DFT results

With r2SCAN, we obtain for cleavage through a sheet of Sc on Ga sites in the (10-10) plane of GaN [P63mc] (wurtzite structure, 1.51 Sc per nm² or 1 per 4 primitive cells of the plane, neutral cell, cut between atomic planes 1.84 Å apart, with Ga and N outermost on both sides) (remark: not checked against measurements) a change in the rigid work of separation per Sc atom (from the pure crystal's) of -0.51 eV, a peak traction (in rigid separation) of 35.8 GPa and a relative change in the peak traction (from the pure crystal's) of -4.3 %.